PBEsol run on Si: silicon with 2 C and 1 O added, and 1 Si removed, structure d5be4b finished: total energy change from the initial state = -0.52 eV